Computed values

Compound  System  Functional  Density of states within about 0.4 eV of the Fermi energy [states/eV per atom]
1T-PtTe2  Sn_Te, 1 in every 18 substituted  AM05  0.383